Calculated properties

Within GGA-PBEsol, Zr6Cr3NiIr2 in Cmmm is found to have a softest optical mode frequency at q = 0 (negative if unstable) of 85.97 cm-1.
La3Y3Au4Zn2 in I4/mmm was studied in HSE, where its enthalpy of formation equals -0.7 eV/atom.
Within HSE, ordered Hg0.75Zn0.25Se0.25Te0.75 in Cm (remark: doubtful: the gap is so narrow that the bands may be inverted) is found to have a m_h* (harmonic average over directions) of 0.060 mₑ.
Mg2Cu3Sb in R-3m was studied in r²SCAN, where its density equals 6.126 g cm⁻³, its ⟨d_NN⟩ equals 2.706 angstrom, its a equals 5.119 angstrom, its lattice constant c equals 12.94 angstrom and its mean Sb-site bond distance (CN = 6) equals 2.614 angstrom.
Sc6In3PN2 in C2/m was studied in r²SCAN, where its density of states N(E) averaged over approximately E_F ± 0.4 eV equals 0.405 states/eV per atom.
Within LDA, CsPbBiBr6 in P312 (remark: doubtful: it relaxed to a cell whose proportions differ from the given one's by over 8%) is found to have a C33 of 14.51 GPa, a C44 of 4.68 GPa, a polycrystalline Poisson's ratio ν (Hill average) of 0.407, a polycrystalline P-wave velocity of 1.948 km/s, a speed of sound (shear waves, polycrystal) of 0.772 km/s and a Debye temperature (elastic) of 76.88 K.
MgLa2SnO6 in R-3 was studied in r2SCAN+D3(BJ)-ATM, where its low-frequency dielectric constant equals 39. Experimentally, LaMg0.5Sn0.5O3 (alloy, P21/c) has a static permittivity of 20 (ceramic, microwave frequency).
Within MS-PBEl, W3VCN in Imm2 is found to have a density of states N(E) averaged over approximately E_F ± 0.2 eV of 0.383 states/eV per atom.